Simulation summary

Sc4GeAsTe2 (P2/m), antimony at the arsenic position (SbAs), 1 out of 4 by r2SCAN => density of states N(E) averaged over approximately EF ± 0.4 eV 0.344 states/eV per atom
Ta4IrRhNi16 (P-1) by r2SCAN (remark: doubtful: the average over energy may be far from the value at the Fermi level itself, and can even change the other way) => density of states N(E) averaged over approximately EF ± 0.4 eV 0.978 states/eV per atom
RhLaAsO (P4/nmm), (100)-oriented surface, film 4.1 angstroms in thickness by HSE06 (remark: doubtful: it includes the strain energy of another functional's geometry) => surface energy per unit area 1.00 J/m2
ordered W0.5Mo0.5Ru3 (P-3m1), (0001)-oriented surface, film 8.6 angstroms in thickness by PET-OMAD-S (machine-learned potential) => surface energy per unit area 2.73 J/m2
RbTlS (P3m1), (11-20) surface, 4.3 Å film by r2SCAN+D3(BJ)-ATM => calculated min. direct gap 2.183 eV
Ba2Zn2O2SeTe (P3m1), N substituting for Se, 1 in 4 by HSE06 => energy of substitution 4.82 eV
Sr2AuGe3 (Fmmm), Ag substituting for Au, 1 in 4 by r2SCAN => density of states N(E) averaged over approximately EF ± 0.4 eV 0.213 states/eV per atom
Zn4Pt2Ba (P4_2/mnm), palladium at the platinum position (PdPt), 1 out of 8 by LDA (remark: doubtful: it includes the strain energy of another functional's geometry) => energy of substitution 0.23 eV
Y2C3N6 (C2/m), Al substituting for C (site 1 of 2), 1 in 9 by HSE12 => calculated widest gap in the density of states around EF 2.608 eV, calculated HOMO-LUMO gap 2.608 eV, net magnetic moment of the simulation cell (spin only) 1 μ_B, maximum local spin moment 0.621 μ_B
Ru3ZrHf2Ge2Si (Amm2) by PBEsol => cell volume per atom 15.7 Å³ per atom
chalcopyrite copper aluminum selenide, palladium at the copper position (PdCu), 1 out of 16 by RS-DDH => net magnetic moment of the simulation cell (spin only) 1 μ_B, maximum local spin moment 0.577 μ_B
ZrIn2 (I41/amd), (001) surface, 13.6 Å film by PBEsol => work function 3.89 eV
SrPtGe3 (I4mm), (100) surface, 9.0 Å film by r2SCAN => surface energy per unit area 0.78 J/m2
Ti4Zr2NbHfAs4 (Amm2) by SCAN => density of states N(E) averaged over approximately EF ± 0.4 eV 0.574 states/eV per atom
A15 PdTi3, mercury at the palladium position (HgPd), 1 out of 8 by rev-vdW-DF2 (remark: doubtful: it includes the strain energy of another functional's geometry) => energy of substitution 0.92 eV
Co6V7 (R-3m), (10-11)-oriented surface, film 4.0 angstroms in thickness by r2SCAN+rVV10 => work function 4.32 eV
SnPdZr (Pnma), (001)-oriented surface, film 11.8 angstroms in thickness by HSE12s => work function 4.73 eV
Hf4SnC2Bi (P-6m2), aluminum at the tin position (AlSn), 1 out of 4 by LDA => density of states N(E) averaged over approximately EF ± 0.4 eV 0.400 states/eV per atom
chalcopyrite copper aluminium disulphide, platinum at the copper position (PtCu), 1 out of 8 by r2SCAN+rVV10 => net magnetic moment of the simulation cell (spin only) 1 μ_B, maximum local spin moment 0.454 μ_B
Al8Rh2Fe, slab cut parallel to the (001) plane, around 11 Å in thickness, indices relative to the ordered structure's axes, outermost Al exchanged for Ga by HISS => density of states N(E) averaged over approximately EF ± 0.2 eV 0.217 states/eV per atom, maximum local spin moment 2.406 μ_B
Ni3Ti-type Pt3Ti by LDA => density of states N(E) averaged over approximately EF ± 0.4 eV 0.572 states/eV per atom
Sn2Pb2S3Te (P-1), (100)-oriented surface, film 20.7 angstroms in thickness by r2SCAN (remark: doubtful: the cells may differ in a second way, such as a distortion that only some of them made, so their differences needn't come from the stated change) => surface energy per unit area 0.29 J/m2
NiHf2Si3 (Fmmm), neutral silicon on the nickel site (SiNi), supercell size: 36 atoms by r2SCAN+rVV10 => density of states N(E) averaged over approximately EF ± 0.4 eV 0.297 states/eV per atom
AlCoIrMg (F-43m) by PBEsol (remark: without LO-TO splitting) => highest optical phonon frequency at Γ 366 cm-1
PdCoLaP2 (P4/nmm), (110)-oriented surface, film 6.2 angstroms in thickness by r2SCAN => mean NN distance 2.427 Å, vertical distance between the film's topmost and bottommost nuclei 4.328 Å, separation of the closest pair of atoms 2.181 Å
geikielite (MgTiO3) (R-3), Au substituting for Mg, 1 in 8 by HSE03 (remark: doubtful: the cell isn't fully relaxed) => calculated widest gap in the density of states around EF 1.738 eV, calculated HOMO-LUMO gap 1.738 eV, net magnetic moment of the simulation cell (spin only) 1 μ_B, maximum local spin moment 0.541 μ_B [experimental value: undoped MgTiO3 (geikielite, R-3): band gap 3.7 eV]
SnTa (P2_13), (001)-oriented surface, film 10.8 angstroms in thickness by r2SCAN => surface energy per unit area 1.40 J/m2
AlPd6Ta (P4/mmm), neutral oxygen interstitial defect (O_i), 32-atom supercell, referenced to the pure elements by r2SCAN => energy of formation -0.21 eV
CuZn3Ga (Cmcm), (010) surface, 23.0 Å film by HSE06 (remark: doubtful) => work function 3.92 eV
SnPbZn2Rb4 (Amm2), neutral tin on the lead site (SnPb), 32-atom supercell, referenced to the pure elements by SevenNet-0 (machine-learned potential) => energy of formation -0.29 eV
vanadium metal (Fd-3m), (001)-oriented surface, film 8.0 angstroms in thickness by v2-sregTM => work function 3.70 eV [experimental value: V (Im-3m): work function 4.44 eV (contact potential)]
Y2ScAlO6 (P21/c) by HSE06 => formation energy -3.59 eV atom⁻¹